| crystal | system | theory | remark | result |
|---|---|---|---|---|
| amorphous HfO2 with 6.7 OH per nm² | surface O atom (bonded to Hf, and to Ti of the adsorbate; 0.2 Å above the adsorbate-free surface's top heavy atom) beside intact adsorbed TiCl4, coverage 0.84 per nm² | HSE06 ΔSCF on r2SCAN+rVV10 geometries | its lab check passed, but had no case like this; one small patch, and a learned potential made the glass; a bond of the surface opens | core-level O 1s binding energy (from the vacuum level of the adsorbate-free surface, calibrated to one measured line) 534.77 eV; core-level O 1s binding-energy shift (relative to the substrate's own line) 0.42 eV |
| Al2O3(0001) (α phase, clean surface) | O atom (bonded to 2 H, and to Al of the surface) of intact adsorbed H2O, surface coverage 0.73 nm⁻² | HSE06 ΔSCF on r2SCAN+rVV10 geometries | - | core-level O 1s binding energy (from the vacuum level of the adsorbate-free surface, calibrated to one measured line) 541.05 eV; core-level O 1s binding-energy shift (relative to the substrate's own line) 5.82 eV |
| dehydrated amorphous SiO2 surface exposing strained silicon atoms and bearing 1.4 free OH groups per square nanometer | surface O atom (bonded to Si, and to Al of the adsorbate; 1.0 Å below the adsorbate-free surface's top heavy atom) beside reacted AlMe3 (split into C2H6Al (on O) and CH3 (on Si)), surface coverage 0.69 nm⁻² | HSE06 ΔSCF on r2SCAN+rVV10 geometries | its lab check passed, but had no case like this; one small patch, and a learned potential made the glass; the surface is metastable, as it has a lower form; other products may be lower | core-level O 1s binding energy (from the vacuum level of the adsorbate-free surface, calibrated to one measured line) 536.51 eV; core-level O 1s binding-energy shift (relative to the substrate's own line) -1.65 eV |
| OH-terminated amorphous InGaZnO4 (6.9 OH nm⁻²) | surface O atom (bonded to Zn and Ga, and to Si of the adsorbate; 0.5 Å below the adsorbate-free surface's top heavy atom) beside reacted trisilylamine (split into H8NSi3 (on O) and H (on Ga)), surface coverage 0.86 nm⁻² | r2SCAN ΔSCF on r2SCAN+rVV10 geometries | its lab check passed, but had no case like this; one small patch, and a learned potential made the glass; the surface is metastable, as it has a lower form; other products may be lower | core-level O 1s binding energy (from the vacuum level of the adsorbate-free surface, calibrated to one measured line) 536.08 eV; core-level O 1s binding-energy shift (relative to the substrate's own line) 1.53 eV; initial-state part of the O 1s shift (relative to the substrate's own line) 0.67 eV; final-state (screening) part of the O 1s shift (relative to the substrate's own line) 0.86 eV |
| hydroxylated monoclinic ZrO2(001), with 7.5 bridging OH per nm² | O atom (in ClMoO2; bonded to Mo, and to Zr of the surface) of the adsorbed product of the step O-H* + MoO2Cl2 → O-MoO2Cl* + HCl, coverage 0.93 per nm² | r2SCAN ΔSCF on r2SCAN+rVV10 geometries | its lab check passed, but had no case like this; the product may have lower forms | core-level O 1s binding energy (from the vacuum level of the adsorbate-free surface, calibrated to one measured line) 535.86 eV; core-level O 1s binding-energy shift (relative to the substrate's own line) 0.84 eV; initial-state part of the O 1s shift (relative to the substrate's own line) 0.98 eV; final-state (screening) part of the O 1s shift (relative to the substrate's own line) -0.14 eV |
| dimerized Si(100) (2×1) fully covered by OH/H pairs, one per dimer, with the OH groups in line along one side of the row | surface O atom (bonded to H and Si, and to Al of the adsorbate; donating an H bond to O; level with the adsorbate-free surface's top heavy atom) beside intact adsorbed AlMe2(OiPr), surface coverage 0.85 nm⁻² | r2SCAN ΔSCF on r2SCAN+rVV10 geometries | its lab check passed, but had no case like this | core-level O 1s binding energy (from the vacuum level of the adsorbate-free surface, calibrated to one measured line) 537.55 eV |
| bare Co(0001) | O atom (bonded to 3 Co of the surface; one of 2 alike) of reacted O2 (split into 2 × O (on Co)), coverage 1.19 per nm² | PBEsol ΔSCF on r2SCAN+rVV10 geometries | other products may be lower | core-level O 1s binding energy (from the Fermi level, calibrated to one measured line) 529.73 eV |